Computed values

Compound	Symmetry	System	Method	Remark	Substitution energy E_sub [eV]
ordered W₀.₂₅Mo₀.₇₅SeTe	P3m1, no. 156	iodine substitutional on tellurium (I(Te)) (site 1 of 4), 1 in 12	PBE+D3(BJ)	-	0.66
AlInS₃	R3c, no. 161	tin substitutional on indium (Sn(In)), 1 in 6	DFT-PBE	-	0.91
Al2CS	P3m1	Ga substituting for Al (4-fold site), 1 in 18	PBE+D3	doubtful: it includes the strain energy of another functional's geometry	0.86
ScZnAlO4	R3m	Li substituting for Zn, under -3% of biaxial strain in the (0001) plane (on the ordered crystal's own axes), 1 in 4	DFT-PBEsol	-	0.66